Formula, Space group, Case, Functional, Remark, ω_max(Γ) [1/cm]
potassium rubidium aluminum silicide KRbAl₂Si₂, No. 99, -, MACE-MPA-0 (machine-learned potential), without LO-TO splitting, 294
Zr3Se4Te2, P-3m1, -, r2SCAN+rVV10, without LO-TO splitting, 253
CdHgZn2S4, R3m, -1.5% uniaxial strain along [11-20], HSE06, without LO-TO splitting, 333
Li₂NaAsBr₆, No. 148, -, PBEsol, without LO-TO splitting, 297